DFT results

Ca2CoCuN2 (Pmmm, no. 47), neutral Co-site vacancy, 24-atom cell, chemical potentials of the pure elements by MACE-MPA-0 (machine-learned potential) -> E_form 1.18 eV
Ba3Mg2In7 (C2/m), neutral Mg vacancy, 36-atom cell, from the pure elements by SevenNet-0 (machine-learned potential) -> E_form 0.36 eV
Sc3Cu2Ga9 (Immm, no. 71), neutral Cu self-interstitial, 42-atom cell, chemical potentials of the pure elements by HSE06 (remark: doubtful: it includes the strain energy of another functional's geometry) -> E_form 1.37 eV
Ca5MgS6 (C2/m, no. 12), neutral interstitial Li, 36-atom cell, chemical potentials of the pure elements by r2SCAN+D3(BJ) (remark: doubtful: it includes the strain energy of another functional's geometry) -> E_form 1.08 eV